orthorhombic Sr₆CGeO₂ (space group Imm2) was studied in PBEsol, where its calculated band gap equals 0.7 eV. hexagonal GST-225 (-0.5% uniaxial strain parallel to [11̄00]) was studied in PBE0@PBE, where its calculated band gap equals 1.0 eV. Experimentally, unstrained Ge2Sb2Te5 (hexagonal, P-3m1) has an optical gap of 0.5 eV.